* rhombohedral MgPtF6 in #148: r²SCAN ΔHf -2.42 eV/atom
* monoclinic ordered In0.5Ga1.5O3 in #8: HSE ΔHf -1.86 eV/atom
* NdNiPt2Si in P4mm: r²SCAN ΔHf -0.97 eV/atom
* rhombohedral Y3MgRh4 in #166: r²SCAN ΔHf -0.80 eV/atom